Calculated properties

r²SCAN with the RPA's correction predicts that a neutral Pt vacancy in Li2LaPt3 (space group P6/mmm) has a platinum vacancy energy E_vac with the random-phase approximation (RPA) correction of 2.44 eV.